* CrSi2-type niobium digermanide: r2SCAN+rVV10 density 8.22 g/cc, energy of cohesion 5.33 eV per atom, electronic density of states at the Fermi level N(E_F) 0.468 per eV per atom [observed: density = 8.2 g/cm³ (CrSi2 type, x-ray density)]
* BaYGaTaN3 (P21/m): PBEsol density 7.10 g/cc, energy above the convex hull of competing phases 44 meV atom⁻¹, electronic density of states at the Fermi level N(E_F) 0.15 per eV per atom
* LiYSi (P4/nmm): vdW-DF-cx density 3.49 g/cc, energy above the convex hull of competing phases 43 meV atom⁻¹, electronic density of states at the Fermi level N(E_F) 0.28 per eV per atom
* Ga2VO4(AsO4) (P3221): r2SCAN+rVV10 density 3.93 g/cc, energy above the convex hull of competing phases 36 meV atom⁻¹, energy of cohesion 5.07 eV per atom
* K2Zn(N3)N (I4/m): r2SCAN+rVV10 density 2.35 g/cc, energy above the convex hull of competing phases 143 meV atom⁻¹, energy of cohesion 3.34 eV per atom
* Zn5S3F4 (P21212): r2SCAN+rVV10 density 4.57 g/cc, energy above the convex hull of competing phases 36 meV atom⁻¹, energy of cohesion 3.53 eV per atom
* TlBaHfTaO6 (F-43m): r2SCAN density 9.50 g/cc, energy of cohesion 6.60 eV per atom
* YGe3 (P63/mcm): r2SCAN density 5.55 g/cc, energy above the convex hull of competing phases 155 meV atom⁻¹, energy of cohesion 4.30 eV per atom, electronic density of states at the Fermi level N(E_F) 0.25 per eV per atom